Calculations on CaPb$_{3}$Te$_{4}$ in Cmmm (start: r²SCAN) with G0W0's levels and their symmetry (from r2SCAN, with HSE06's spin-orbit coupling) yield a class margin from G₀W₀ quasiparticle energies of 0.51 eV and a signed inversion gap at the G0W0 level (negative when bands are inverted) of 0.51 eV.